{"compound": "In3Te4", "space_group": "R-3m, no. 166", "method": "RPBE", "remark": "on (0001)", "EDL capacitance calculated with the RPBE functional [μF/cm²]": 12.0, "zero-charge potential calculated with the RPBE functional [V]": 0.09}
{"compound": "Rb3Pt4Tl4", "space_group": "I-43m, no. 217", "method": "RPBE", "remark": "on (110)", "EDL capacitance calculated with the RPBE functional [μF/cm²]": 22.0, "zero-charge potential calculated with the RPBE functional [V]": -2.76}